When an O atom (bonded to 2 Ga and 2 Zn; 2.70 Å from the defect) at an O vacancy (charge +2; the missing O was bonded to 1 In, 1 Ga and 2 Zn; nearest metals Ga at 2.2 Å, In at 2.4 Å, Zn at 2.7 Å, Zn at 2.9 Å and Ga at 3.3 Å) in amorphous InGaZnO4 (cooled at 270 K/ps) is calculated with HSE06 on r2SCAN geometries (remark: such values missed their lab check; a learned potential made the glass), the ¹⁷O quadrupolar coupling constant C_Q is 2.36 MHz.
We ran HSE06 on r2SCAN geometries on an O atom (bonded to 2 In and 2 Zn; 2.93 Å from the defect) at interstitial H (charge -1; as H on metal; nearest metals In at 1.7 Å, In at 2.1 Å, In at 3.1 Å, Ga at 3.2 Å and Ga at 3.4 Å) in a-In–Ga–Zn–O with cation ratio In:Ga:Zn = 4:1:1 (remark: such values missed their lab check; a learned potential made the glass; usually not the lowest form at this charge) and found that its ¹⁷O quadrupolar coupling constant C_Q is 2.51 MHz.
We ran HSE06 on r2SCAN geometries on an O atom (bonded to 3 In; 3.07 Å from the defect) at an O vacancy (charge 0; the missing O was bonded to 2 In and 1 Ga; nearest metals Ga at 1.8 Å, In at 2.1 Å, In at 2.6 Å, In at 3.1 Å and In at 3.2 Å) in a-In–Ga–Zn–O with cation ratio In:Ga:Zn = 10:1:1 (remark: such values missed their lab check; a learned potential made the glass; it may ionize in a larger cell) and found that its ¹⁷O quadrupolar coupling constant C_Q is 6.90 MHz.
When an O atom (bonded to 1 In and 3 Zn; 2.81 Å from the defect) at interstitial H (charge -1; as a hydroxyl; nearest metals Zn at 2.3 Å, Zn at 2.3 Å, Zn at 2.4 Å, Zn at 2.5 Å and Zn at 2.7 Å) in amorphous In-Zn oxide (In:Zn = 1:3) is calculated with r2SCAN (remark: such values missed their lab check; a learned potential made the glass; it may ionize in a larger cell; metals trap two of the electrons, and in HSE06 such forms are almost never as stable as charge +1; includes a lasting rearrangement of the glass; the sign means little, as η is near 1), the ¹⁷O quadrupolar coupling constant C_Q is -2.80 MHz and the η_Q is 0.94.
When an O atom (bonded to 3 In and 1 Ga; 3.19 Å from the defect) at an O vacancy (charge 0; the missing O was bonded to 4 In; nearest metals In at 1.7 Å, In at 2.1 Å, In at 2.5 Å, In at 2.6 Å and Ga at 3.8 Å) in amorphous InGaO_x (In/Ga = 1/1) is calculated with r2SCAN (remark: such values missed their lab check; a learned potential made the glass; includes a lasting rearrangement of the glass), the ¹⁷O quadrupolar coupling constant C_Q is 2.77 MHz and the η_Q is 0.26.
We ran r2SCAN on an O atom (bonded to 3 Ga at 1.86 to 1.95 Å) (the 2nd highest in coupling of 3 such) in amorphous-phase Ga₂O₃ (quenched, defect-free, sample ID 1) (remark: such values missed their lab check; a learned potential made the glass) and found that its ¹⁷O quadrupolar coupling constant C_Q is 5.82 MHz and its η_Q is 0.73.
When an O atom (bonded to 1 In, 2 Ga and 1 Zn; to 1 In and 2 Ga without the defect; 3.71 Å from the defect) at interstitial H (charge -1; as a hydroxyl; nearest metals In at 2.5 Å, In at 2.7 Å, Ga at 2.8 Å, In at 2.8 Å and In at 2.9 Å) in a-In–Ga–Zn–O with cation ratio In:Ga:Zn = 2:2:1 is calculated with r2SCAN (remark: such values missed their lab check; a learned potential made the glass; metals trap two of the electrons, and in HSE06 such forms are almost never as stable as charge +1), the ¹⁷O quadrupolar coupling constant C_Q is -2.54 MHz and the η_Q is 0.88.
We ran LAK on r2SCAN geometries on an O atom (bonded to 1 In and 2 Ga; 2.51 Å from the defect) at an O vacancy holding two H (charge 0; as two H on metals; the missing O was bonded to 3 In; nearest metals In at 2.0 Å, In at 2.2 Å, In at 2.3 Å, Ga at 3.0 Å and Zn at 3.1 Å) in a-In–Ga–Zn–O with cation ratio In:Ga:Zn = 4:2:3 (remark: such values missed their lab check; a learned potential made the glass) and found that its ¹⁷O quadrupolar coupling constant C_Q is 3.85 MHz.
We ran r2SCAN on an O atom (bonded to 3 In and 1 Zn; 2.75 Å from the defect) at interstitial H (charge -1; as a hydroxyl; nearest metals Zn at 2.5 Å, Ga at 2.5 Å, Zn at 2.5 Å, In at 2.6 Å and In at 2.8 Å) in a-In–Ga–Zn–O with cation ratio In:Ga:Zn = 3:1:1 (remark: such values missed their lab check; a learned potential made the glass; it may ionize in a larger cell; metals trap two of the electrons, and in HSE06 such forms are almost never as stable as charge +1; includes a lasting rearrangement of the glass) and found that its ¹⁷O quadrupolar coupling constant C_Q is 3.15 MHz and its η_Q is 0.35.
When an O atom (bonded to 2 In and 1 Ga; 2.39 Å from the defect) at interstitial H (charge +1; as a hydroxyl; nearest metals In at 2.6 Å, In at 2.7 Å, In at 2.7 Å, Zn at 2.8 Å and Ga at 3.2 Å) in a-In–Ga–Zn–O with cation ratio In:Ga:Zn = 2:1:1 is calculated with r2SCAN (remark: such values missed their lab check; a learned potential made the glass), the ¹⁷O quadrupolar coupling constant C_Q is 4.30 MHz and the η_Q is 0.20.
When an O atom (bonded to 2 Ga and 1 Zn at 1.84 to 1.98 Å) in a-In–Ga–Zn–O with cation ratio In:Ga:Zn = 1:2:1 (quenched, defect-free, sample ID 2) is calculated with r2SCAN (remark: such values missed their lab check; a learned potential made the glass), the ¹⁷O quadrupolar coupling constant C_Q is 5.20 MHz and the η_Q is 0.64.
We ran HSE06 on r2SCAN geometries on an O atom (bonded to 3 In; 2.69 Å from the defect) at an O vacancy (charge 0; the missing O was bonded to 4 In; nearest metals In at 1.8 Å, In at 2.0 Å, In at 2.6 Å, In at 3.0 Å and In at 3.7 Å) in amorphous In2O3 (remark: such values missed their lab check; a learned potential made the glass; it may ionize in a larger cell) and found that its ¹⁷O quadrupolar coupling constant C_Q is 6.45 MHz.
We ran r2SCAN on an O atom (bonded to 2 In and 1 Zn; to 3 In and 1 Zn without the defect; 2.37 Å from the defect) at an O vacancy (charge 0; the missing O was bonded to 3 In and 1 Ga; nearest metals In at 2.0 Å, In at 2.1 Å, In at 2.3 Å, Ga at 2.6 Å and In at 3.5 Å) in a-In–Ga–Zn–O with cation ratio In:Ga:Zn = 5:1:3 (remark: such values missed their lab check; a learned potential made the glass; it may ionize in a larger cell) and found that its ¹⁷O quadrupolar coupling constant C_Q is 4.66 MHz and its η_Q is 0.42.
When an O atom (bonded to 4 In at 2.12 to 2.21 Å) in amorphous In-Ga-Zn oxide (In:Ga:Zn = 5:1:6) (defect-free, quenched sample 2) is calculated with r2SCAN with semicore states (remark: such values missed their lab check; a learned potential made the glass), the ¹⁷O quadrupolar coupling constant C_Q is 1.81 MHz.
We ran LAK on r2SCAN geometries on an O atom (bonded to 1 In, 1 Ga and 1 Zn at 1.83 to 2.21 Å) in a-In–Ga–Zn–O with cation ratio In:Ga:Zn = 3:1:2 (quenched, defect-free, sample ID 1) (remark: such values missed their lab check; a learned potential made the glass) and found that its ¹⁷O quadrupolar coupling constant C_Q is 2.79 MHz.
When an O atom (bonded to 1 In, 1 Ga and 1 Zn; 2.83 Å from the defect) at an O vacancy (charge +2; the missing O was bonded to 1 In and 3 Zn; nearest metals Zn at 2.4 Å, Zn at 2.4 Å, Zn at 2.4 Å, In at 2.6 Å and Zn at 3.1 Å) in a-In–Ga–Zn–O with cation ratio In:Ga:Zn = 1:1:4 is calculated with r2SCAN (remark: such values missed their lab check; a learned potential made the glass; includes a lasting rearrangement of the glass), the ¹⁷O quadrupolar coupling constant C_Q is 4.22 MHz and the η_Q is 0.52.
When an O atom (bonded to 4 In; 3.40 Å from the defect) at an O vacancy holding one H (charge -1; as H on metal; the missing O was bonded to 3 In and 1 Ga; nearest metals Ga at 1.6 Å, In at 2.3 Å, In at 2.6 Å, In at 3.0 Å and In at 3.6 Å) in amorphous In-Ga oxide (In:Ga = 3:1) is calculated with r2SCAN (remark: such values missed their lab check; a learned potential made the glass; it may ionize in a larger cell; metals trap two of the electrons, and in HSE06 such forms are almost never as stable as charge +1), the ¹⁷O quadrupolar coupling constant C_Q is -2.96 MHz and the η_Q is 0.13.
When an O atom (bonded to 1 Ga and 3 Zn; 2.95 Å from the defect) at interstitial H (charge -1; as H on metal; nearest metals Zn at 1.6 Å, In at 2.1 Å, Zn at 2.5 Å, Ga at 2.5 Å and Zn at 3.2 Å) in a-In–Ga–Zn–O with cation ratio In:Ga:Zn = 2:1:2 is calculated with HSE06 on r2SCAN geometries (remark: such values missed their lab check; a learned potential made the glass; usually not the lowest form at this charge; includes a lasting rearrangement of the glass), the ¹⁷O quadrupolar coupling constant C_Q is -2.39 MHz.
We ran r2SCAN on an O atom (bonded to 2 Ga and 1 Zn; 3.16 Å from the defect) at an O vacancy holding two H (charge +2; as one H on metal and a hydroxyl; the missing O was bonded to 3 Ga; nearest metals Ga at 1.6 Å, Ga at 2.0 Å, Ga at 2.7 Å, Ga at 3.4 Å and Ga at 3.4 Å) in amorphous GaZnO_x (Ga/Zn = 2/1) (remark: such values missed their lab check; a learned potential made the glass; includes a lasting rearrangement of the glass) and found that its ¹⁷O quadrupolar coupling constant C_Q is -5.75 MHz and its η_Q is 0.76.
We ran HSE06 on r2SCAN geometries on an O atom (bonded to 1 In and 3 Zn; 3.27 Å from the defect) at an O vacancy (charge +2; the missing O was bonded to 2 In and 2 Zn; nearest metals Zn at 2.1 Å, In at 2.3 Å, In at 2.5 Å, Zn at 3.0 Å and Zn at 3.1 Å) in amorphous InZnO_x (In/Zn = 1/1) (remark: such values missed their lab check; a learned potential made the glass) and found that its ¹⁷O quadrupolar coupling constant C_Q is 3.19 MHz.
We ran r2SCAN on an O atom (bonded to 1 In, 1 Ga and 2 Zn; 3.93 Å from the defect) at interstitial H (charge +1; as a hydroxyl; nearest metals Zn at 2.5 Å, Zn at 2.6 Å, Zn at 2.6 Å, Zn at 2.9 Å and Zn at 3.0 Å) in amorphous In-Ga-Zn oxide (In:Ga:Zn = 1:1:2) (remark: such values missed their lab check; a learned potential made the glass; includes a lasting rearrangement of the glass) and found that its ¹⁷O quadrupolar coupling constant C_Q is -2.53 MHz and its η_Q is 0.44.
When an O atom (bonded to 1 Ga and 3 Zn; 3.02 Å from the defect) at an O vacancy (charge 0; the missing O was bonded to 4 Zn; nearest metals Zn at 1.6 Å, Zn at 1.7 Å, Zn at 1.8 Å, Zn at 1.9 Å and Zn at 2.7 Å) in a-In–Ga–Zn–O with cation ratio In:Ga:Zn = 1:3:6 is calculated with LAK on r2SCAN geometries (remark: such values missed their lab check; a learned potential made the glass), the ¹⁷O quadrupolar coupling constant C_Q is 2.55 MHz.
When an O atom (bonded to 1 In, 2 Ga and 1 Zn; 3.49 Å from the defect) at interstitial H (charge +1; as a hydroxyl; nearest metals Ga at 2.4 Å, Ga at 2.5 Å, Ga at 2.8 Å, Ga at 2.8 Å and In at 3.2 Å) in amorphous In-Ga-Zn oxide (In:Ga:Zn = 2:3:1) is calculated with LAK on r2SCAN geometries (remark: such values missed their lab check; a learned potential made the glass; the sign means little, as η is near 1), the ¹⁷O quadrupolar coupling constant C_Q is -3.50 MHz.
When an O atom (bonded to 1 In, 1 Ga and 1 Zn; 2.98 Å from the defect) at an O vacancy (charge +2; the missing O was bonded to 3 Ga; nearest metals Ga at 2.3 Å, Ga at 2.6 Å, Ga at 2.8 Å, Ga at 2.8 Å and Zn at 2.9 Å) in a-In–Ga–Zn–O with cation ratio In:Ga:Zn = 1:3:2 is calculated with LAK on r2SCAN geometries (remark: such values missed their lab check; a learned potential made the glass), the ¹⁷O quadrupolar coupling constant C_Q is 5.00 MHz.